## 2H-S2W
DD-r2SCANH+SOC results
calculated band gap: 1.50 eV
experiment: band gap = 1.35 eV (2H, bulk)

## Rb, (001) film, about 11 Å thick, with Cs for the outermost Rb
HSE results
calculated band gap: 0.00 eV